Simulation summary

Crystal; Space group; Case; Method; Result
SrIrSi; P213; (001) face, 12.9 Å film; DFT (PBEsol); surface energy 1.09 J m-2
Ca2Pd2Zn; C2/m; -; DFT (PBEsol); atomic volume 20.7 Å³ per atom
MgNiIn; Pnma; -; DFT (PBEsol); atomic volume 18.4 Å³ per atom
ordered AgTa0.75Nb0.25O3; Im-3m; -; DFT (r2SCAN); harmonic average of the effective mass of holes over crystal directions 1.599 m_0
MoPtNi4; F-43m; V_Pt^× defect, 24-atom cell, from the pure elements; MACE-MPA-0 (machine-learned potential); E_f 2.91 eV
La2Sc2Ge2N; I4/mmm; (100) surface, 10.9 Å film; r2SCAN+SOC; calculated band gap E_g 0.00 eV
Ga2AlNAs2; Cm; (010) face, 3.7 Å film; mBEEF; electron affinity 3.50 eV
Pt2NiAg; -; (11-20) thin film, about 8 Å thick; DFT (PBEsol); "lattice constant a 4.735 Å; cell length b 9.007 Å; average nearest-neighbour interatomic distance 2.566 Å; vertical height h between the lowest and highest atoms 7.166 Å"
IrNi2Ge; P4/mmm; Cu_Ir defect, 1 in 8; HISS; electronic density of states near the Fermi level (within about 0.4 eV) 0.363 states/eV per atom
ThPbI2Br4; Cc; -; DFT (PBEsol); atomic volume 38.8 Å³ per atom
K2CuIrH6; P-3m1; -; MACE-MPA-0 (machine-learned potential); enthalpy of formation -0.33 eV atom⁻¹
Y3PTe2; -; (10-10) film, about 11 Å thick (on the ordered crystal's own axes), with Se for the outermost Te; HISS; work function φ 3.35 eV